First-principles data

Formula; Space group; System; Functional; Remark; Smallest-magnitude principal value of the ¹⁷O hyperfine tensor [MHz]; Intermediate-magnitude principal value of the ¹⁷O hyperfine tensor [MHz]; ¹⁷O HFC principal value A_ii (greatest in magnitude) [MHz]; Core-polarization contribution to the ¹⁷O isotropic hyperfine coupling constant [MHz]
monoclinic HfO2; P21/c; As on O's site, charge +2, spin 1/2, on the O site with 3 Hf at a mean 2.08 Å, about C1 symmetry, nucleus: O with 3 Hf at 2.09 to 2.21 Å and 1 As at 2.25 Å, 2.25 Å from the atom with the most spin; HSE06; this charge is never the stable one; -11.7; -12.4; -39.6; 7.17
alpha-quartz SiO2; P3221; As on Si's site next to B on Si's site, charge +1, spin 1/2, about C1 symmetry, nucleus: O with 1 B at 1.45 Å and 1 Si at 1.65 Å, 2.2 Å from the atom with the most spin; HSE06; HSE06, which gave the structure, may spread the hole too far; 33.1; 33.6; -159; 53.7